## (001)-oriented CaNbO₃ surface (Pnma, no. 62), 5.5 Å film
mBEEF results
density of states within about 0.2 eV of the Fermi energy: 0.379 states/eV per atom

## BaIrGe (P213), (001) surface, 10.1 Å film
HSE06 results
calculated electronic band gap: 0.00 eV

## S₂SeZn₃ (Pm, no. 6), substitutional copper impurity at the zinc site (site 6 of 6), 1 in 12
HSE06 results
calculated largest spacing between adjacent energy levels near the Fermi level: 2.654 eV
calculated highest occupied to lowest unoccupied eigenvalue gap: 0.000 eV

## GeRh₂SiSr (Cmme, no. 67), substitutional arsenic impurity at the silicon site, 1 in 6
HSE06 results
density of states within about 0.4 eV of the Fermi energy: 0.399 states/eV per atom

## AgInP₂Se₆ (P-31c, no. 163), sheet, 1 layer
rVV10 results
EA: 4.74 eV

## Ag9Al2Sn (P4/mmm)
r2SCAN-L results
density of states within about 0.4 eV of the Fermi energy: 0.300 states/eV per atom

## CGaMnTi (P-6m2, no. 187), substitutional nitrogen impurity at the carbon site, 1 in 8
PBEsol results
density of states within about 0.4 eV of the Fermi energy: 0.622 states/eV per atom
spin polarization near EF: -19.54 %
net spin magnetization integrated over the cell: 6.95 Bohr magnetons
maximum spin magnetic moment on a single atom: 1.087 Bohr magnetons

## Fe2Si (P-3m1), (11-20) surface, 5.8 Å film
HSE06 results
calculated electronic band gap: 0.00 eV

## VCo2NiSi5 (P3m1), (11-20) surface, 3.8 Å film
r2SCAN results
mean nearest-neighbor separation: 2.264 Å
slab thickness between the outermost nuclei: 2.067 Å
minimum distance between any two atoms: 2.178 Å

## NbPt3Al2 (P4/mmm), (101) surface, 10.9 Å film
r2SCAN results
mean nearest-neighbor separation: 2.582 Å
slab thickness between the outermost nuclei: 10.47 Å
minimum distance between any two atoms: 2.500 Å

## (010)-oriented BaSeTe surface (Imm2, no. 44), 11.0 Å film
r2SCAN results
mean nearest-neighbor separation: 2.946 Å
slab thickness between the outermost nuclei: 8.608 Å
minimum distance between any two atoms: 2.598 Å

## (100)-oriented CaMnNiP₂ surface (I-4m2, no. 119), 7.5 Å film
PBEsol results
density of states within about 0.2 eV of the Fermi energy: 0.624 states/eV per atom
spin polarization near EF: -12.56 %
maximum spin magnetic moment on a single atom: 2.560 Bohr magnetons